Zn3CoSe4 (P-4m2), (113) surface by r2SCAN -> surface energy σ 0.63 J/m2
Ca7AgW8O32 (P-4) by r2SCAN+U+rVV10 -> ΔHf -2.64 eV per atom
Ta4MnAl7 (R-3m), (02-21) surface by r2SCAN -> surface energy σ 2.02 J/m2
Hf6NbN8(100) surface (Fm-3m) by r2SCAN -> r2SCAN-calculated energy of nondissociative adsorption of H2 -0.17 eV
Ti2SbTe2 (P63/mmc), (0001) surface by r2SCAN -> workfunction 4.88 eV
Mg5TeSe3S (P3m1) by r2SCAN -> magnetic moment 0.00 μB per atom
UW9O30 (Pmma) by HSE06 -> magnetic moment 0.00 μB per atom
NH4KC2O4·H2O (P-1) by r2SCAN+rVV10 -> magnetic moment 0.00 μB per atom